α-Al2O3 (R-3c), Bi replacing Al, [defect] = 1×10²⁰ cm⁻³, q = +2, ignoring scattering from mobile carriers by PBEsol (partly with r²SCAN force constants) + T-matrix and Boltzmann transport (remark: the same calculation in r2SCAN missed its lab check on dopants that give free carriers; the defect's scattering is probably a little low) → average phonon-defect relaxation rate 1/τ at 2 THz, force-constant change only 0.42 ns⁻¹, average phonon-defect relaxation rate 1/τ at 3 THz, force-constant change only 2.3 ns⁻¹, average phonon-defect relaxation rate 1/τ at 4 THz, force-constant change only 8.4 ns⁻¹, average phonon-defect relaxation rate 1/τ at 6 THz, force-constant change only 82 ns⁻¹, average phonon-defect relaxation rate 1/τ at 8 THz, force-constant change only 130 ns⁻¹, average phonon-defect relaxation rate 1/τ at 12 THz, force-constant change only 160 ns⁻¹
c-BP, H replacing P, 1×10²⁰ defects per cm³ in the -1 charge state, 1 unpaired spin each, H displaced from the lattice site, without phonon-carrier scattering by PBEsol (partly with r²SCAN force constants) + T-matrix and Boltzmann transport (remark: the same calculation in r2SCAN missed its lab check on dopants that give free carriers; leaves out scattering by the defect's spin or reorientation; from a small supercell, whose images affect the defect strongly) → average phonon-defect relaxation rate 1/τ at 1.5 THz, force-constant change only 0.56 ns⁻¹, average phonon-defect relaxation rate 1/τ at 2 THz, force-constant change only 2.1 ns⁻¹, average phonon-defect relaxation rate 1/τ at 3 THz, force-constant change only 88 ns⁻¹, average phonon-defect relaxation rate 1/τ at 4 THz, force-constant change only 86 ns⁻¹, average phonon-defect relaxation rate 1/τ at 6 THz, force-constant change only 190 ns⁻¹, average phonon-defect relaxation rate 1/τ at 8 THz, force-constant change only 140 ns⁻¹
baddeleyite-type HfO2, Cu replacing Hf, 1×10²⁰ defects per cm³ in the -2 charge state, 1 unpaired spin each, Cu displaced from the lattice site, without phonon-carrier scattering by HSE06 (partly with r²SCAN force constants) + T-matrix and Boltzmann transport (remark: the same calculation in r2SCAN missed its lab check on dopants that give free carriers; the defect's scattering is probably a little low; leaves out scattering by the defect's spin or reorientation; the host's anharmonic force constants fit less well than usual) → average phonon-defect relaxation rate 1/τ at 1.5 THz, force-constant change only 11 ns⁻¹, average phonon-defect relaxation rate 1/τ at 2 THz, force-constant change only 69 ns⁻¹, average phonon-defect relaxation rate 1/τ at 3 THz, force-constant change only 68 ns⁻¹, average phonon-defect relaxation rate 1/τ at 4 THz, force-constant change only 72 ns⁻¹, average phonon-defect relaxation rate 1/τ at 6 THz, force-constant change only 94 ns⁻¹, average phonon-defect relaxation rate 1/τ at 8 THz, force-constant change only 95 ns⁻¹
wurtzite GaN (P63mc), Ni on Ga's site, charge -1, 2 unpaired electrons, no free-carrier scattering, 1e20 defects/cm³ by r²SCAN + T-matrix and Boltzmann transport (remark: this method missed its lab check on dopants that give free carriers; the defect's scattering is probably a little low; leaves out scattering by the defect's spin or reorientation) → average phonon-defect relaxation rate 1/τ at 1 THz, force-constant change only 0.19 ns⁻¹, average phonon-defect relaxation rate 1/τ at 1.5 THz, force-constant change only 1.1 ns⁻¹, average phonon-defect relaxation rate 1/τ at 2 THz, force-constant change only 4.3 ns⁻¹, average phonon-defect relaxation rate 1/τ at 3 THz, force-constant change only 45 ns⁻¹, average phonon-defect relaxation rate 1/τ at 4 THz, force-constant change only 65 ns⁻¹, average phonon-defect relaxation rate 1/τ at 6 THz, force-constant change only 37 ns⁻¹
β-Ga2O3 (C2/m), Ir on Ga's site, octahedral Ga site, neutral, 1e20 defects/cm³ by PBEsol (partly with r²SCAN force constants) + T-matrix and Boltzmann transport (remark: the same calculation in r2SCAN missed its lab check) → average phonon-defect relaxation rate 1/τ at 1.5 THz, force-constant change only 0.59 ns⁻¹, average phonon-defect relaxation rate 1/τ at 2 THz, force-constant change only 2.2 ns⁻¹, average phonon-defect relaxation rate 1/τ at 3 THz, force-constant change only 11 ns⁻¹, average phonon-defect relaxation rate 1/τ at 4 THz, force-constant change only 27 ns⁻¹, average phonon-defect relaxation rate 1/τ at 6 THz, force-constant change only 51 ns⁻¹
3C-SiC (F-43m), Y on Si's site, neutral, 1 unpaired electron, 1e20 defects/cm³ by r²SCAN + T-matrix and Boltzmann transport (remark: this method missed its lab check; leaves out scattering by the defect's spin or reorientation) → average phonon-defect relaxation rate 1/τ at 2 THz, force-constant change only 0.76 ns⁻¹, average phonon-defect relaxation rate 1/τ at 3 THz, force-constant change only 5.5 ns⁻¹, average phonon-defect relaxation rate 1/τ at 4 THz, force-constant change only 39 ns⁻¹, average phonon-defect relaxation rate 1/τ at 6 THz, force-constant change only 220 ns⁻¹, average phonon-defect relaxation rate 1/τ at 8 THz, force-constant change only 130 ns⁻¹, average phonon-defect relaxation rate 1/τ at 12 THz, force-constant change only 56 ns⁻¹
wurtzite AlN (P63mc), Ta on Al's site, charge +1, 1 unpaired electron, no free-carrier scattering, 1e20 defects/cm³ by r²SCAN + T-matrix and Boltzmann transport (remark: this method missed its lab check on dopants that give free carriers; the defect's scattering is probably a little low; leaves out scattering by the defect's spin or reorientation; the force constants are rough) → average phonon-defect relaxation rate 1/τ at 2 THz, force-constant change only 1.3 ns⁻¹, average phonon-defect relaxation rate 1/τ at 3 THz, force-constant change only 9.3 ns⁻¹, average phonon-defect relaxation rate 1/τ at 4 THz, force-constant change only 69 ns⁻¹, average phonon-defect relaxation rate 1/τ at 6 THz, force-constant change only 130 ns⁻¹, average phonon-defect relaxation rate 1/τ at 8 THz, force-constant change only 84 ns⁻¹, average phonon-defect relaxation rate 1/τ at 12 THz, force-constant change only 65 ns⁻¹
C (Fd-3m), Se on C's site, charge +1, 1 unpaired electron, no free-carrier scattering, 1e20 defects/cm³ by HSE06 (partly with r²SCAN force constants) + T-matrix and Boltzmann transport (remark: the same calculation in r2SCAN missed its lab check on dopants that give free carriers; leaves out scattering by the defect's spin or reorientation; from a small supercell, whose images affect the defect strongly) → average phonon-defect relaxation rate 1/τ at 4 THz, force-constant change only 4.7 ns⁻¹, average phonon-defect relaxation rate 1/τ at 6 THz, force-constant change only 54 ns⁻¹, average phonon-defect relaxation rate 1/τ at 8 THz, force-constant change only 340 ns⁻¹, average phonon-defect relaxation rate 1/τ at 12 THz, force-constant change only 200 ns⁻¹, average phonon-defect relaxation rate 1/τ at 16 THz, force-constant change only 120 ns⁻¹, average phonon-defect relaxation rate 1/τ at 24 THz, force-constant change only 91 ns⁻¹
zincblende AlP, B interstitial defect, [defect] = 1×10²⁰ cm⁻³, q = +1, ignoring scattering from mobile carriers by HSE06 (partly with r²SCAN force constants) + T-matrix and Boltzmann transport (remark: the same calculation in r2SCAN missed its lab check on dopants that give free carriers; the defect's scattering is probably a little low; from a small supercell, whose images affect the defect strongly) → average phonon-defect relaxation rate 1/τ at 1 THz, force-constant change only 0.28 ns⁻¹, average phonon-defect relaxation rate 1/τ at 1.5 THz, force-constant change only 2.0 ns⁻¹, average phonon-defect relaxation rate 1/τ at 2 THz, force-constant change only 12 ns⁻¹, average phonon-defect relaxation rate 1/τ at 3 THz, force-constant change only 200 ns⁻¹, average phonon-defect relaxation rate 1/τ at 4 THz, force-constant change only 92 ns⁻¹, average phonon-defect relaxation rate 1/τ at 6 THz, force-constant change only 71 ns⁻¹
wurtzite ZnO (P63mc), B on O's site, charge +3, B relaxed off the site, like an interstitial beside a vacancy, no free-carrier scattering, 1e20 defects/cm³ by r²SCAN + T-matrix and Boltzmann transport (remark: this method missed its lab check on dopants that give free carriers; the defect's scattering is probably a little low) → average phonon-defect relaxation rate 1/τ at 1.5 THz, force-constant change only 92 ns⁻¹, average phonon-defect relaxation rate 1/τ at 2 THz, force-constant change only 140 ns⁻¹, average phonon-defect relaxation rate 1/τ at 3 THz, force-constant change only 160 ns⁻¹, average phonon-defect relaxation rate 1/τ at 4 THz, force-constant change only 170 ns⁻¹
AlSb (F-43m), Hf on Al's site, charge +1, no free-carrier scattering, 1e20 defects/cm³ by r²SCAN + T-matrix and Boltzmann transport (remark: this method missed its lab check on dopants that give free carriers; the defect's scattering is probably a little low) → average phonon-defect relaxation rate 1/τ at 0.5 THz, force-constant change only 0.12 ns⁻¹, average phonon-defect relaxation rate 1/τ at 1 THz, force-constant change only 2.8 ns⁻¹, average phonon-defect relaxation rate 1/τ at 1.5 THz, force-constant change only 33 ns⁻¹, average phonon-defect relaxation rate 1/τ at 2 THz, force-constant change only 67 ns⁻¹, average phonon-defect relaxation rate 1/τ at 3 THz, force-constant change only 40 ns⁻¹
ZnInGaO4 (R3m), F interstitial defect, ordered approximant, net defect charge -1 e, 1×10²⁶ defects/m³, e-ph scattering omitted by HSE06 (partly with r²SCAN force constants) + T-matrix and Boltzmann transport (remark: the same calculation in r2SCAN missed its lab check on dopants that give free carriers; the defect's scattering is probably a little low; the real, disordered material conducts heat much less well) → average phonon-defect relaxation rate 1/τ at 1 THz, force-constant change only 0.42 ns⁻¹, average phonon-defect relaxation rate 1/τ at 1.5 THz, force-constant change only 2.3 ns⁻¹, average phonon-defect relaxation rate 1/τ at 2 THz, force-constant change only 9.3 ns⁻¹
cassiterite (SnO2), As replacing O, q = +3, As relaxed off-site to a vacancy–interstitial-like geometry, no electron–phonon scattering, defect density 1e20 cm⁻³ by r²SCAN + T-matrix and Boltzmann transport (remark: this method missed its lab check on dopants that give free carriers; the defect's scattering is probably a little low) → average phonon-defect relaxation rate 1/τ at 1.5 THz, force-constant change only 13 ns⁻¹, average phonon-defect relaxation rate 1/τ at 2 THz, force-constant change only 140 ns⁻¹, average phonon-defect relaxation rate 1/τ at 3 THz, force-constant change only 190 ns⁻¹, average phonon-defect relaxation rate 1/τ at 4 THz, force-constant change only 160 ns⁻¹, average phonon-defect relaxation rate 1/τ at 6 THz, force-constant change only 170 ns⁻¹, average phonon-defect relaxation rate 1/τ at 8 THz, force-constant change only 180 ns⁻¹
Ge, S at a substitutional site, [defect] = 1×10²⁰ cm⁻³, q = +2, ignoring scattering from mobile carriers by HSE06 (partly with r²SCAN force constants) + T-matrix and Boltzmann transport (remark: the same calculation in r2SCAN missed its lab check on dopants that give free carriers; from a small supercell, whose images affect the defect strongly) → average phonon-defect relaxation rate 1/τ at 0.5 THz, force-constant change only 0.020 ns⁻¹, average phonon-defect relaxation rate 1/τ at 1 THz, force-constant change only 0.33 ns⁻¹, average phonon-defect relaxation rate 1/τ at 1.5 THz, force-constant change only 1.9 ns⁻¹, average phonon-defect relaxation rate 1/τ at 2 THz, force-constant change only 14 ns⁻¹, average phonon-defect relaxation rate 1/τ at 3 THz, force-constant change only 26 ns⁻¹, average phonon-defect relaxation rate 1/τ at 4 THz, force-constant change only 34 ns⁻¹
zinc-blende InAs (F-43m), H on As's site, neutral, H relaxed off the site, like an interstitial beside a vacancy, 1e20 defects/cm³ by r²SCAN + T-matrix and Boltzmann transport (remark: this method missed its lab check; the host's gap nearly or wholly closes in this functional) → average phonon-defect relaxation rate 1/τ at 0.5 THz, force-constant change only 0.40 ns⁻¹, average phonon-defect relaxation rate 1/τ at 1 THz, force-constant change only 32 ns⁻¹, average phonon-defect relaxation rate 1/τ at 1.5 THz, force-constant change only 65 ns⁻¹, average phonon-defect relaxation rate 1/τ at 2 THz, force-constant change only 81 ns⁻¹
ZnTe, N replacing Te, [defect] = 1×10²⁰ cm⁻³, q = -1, ignoring scattering from mobile carriers by HSE06 (partly with r²SCAN force constants) + T-matrix and Boltzmann transport (remark: the same calculation in r2SCAN missed its lab check on dopants that give free carriers; the defect's scattering is probably a little low) → average phonon-defect relaxation rate 1/τ at 0.5 THz, force-constant change only 0.058 ns⁻¹, average phonon-defect relaxation rate 1/τ at 1 THz, force-constant change only 2.1 ns⁻¹, average phonon-defect relaxation rate 1/τ at 1.5 THz, force-constant change only 26 ns⁻¹, average phonon-defect relaxation rate 1/τ at 2 THz, force-constant change only 92 ns⁻¹